DFT results

| Crystal | Symmetry | Case | Functional | Remark | Specific surface energy [J/m^2] |
|---|---|---|---|---|---|
| Co₂NbB₂ | No. 36 | (010)-oriented surface, 19.0 Å thick | vdW-DF3-opt1 | doubtful: it includes the strain energy of another functional's geometry | 3.50 |
| Ta10Ge7 | P-31m | (11-20) surface, 7.7 Å film | r²SCAN+rVV10+SOC | doubtful: it includes the strain energy of another functional's geometry | 2.41 |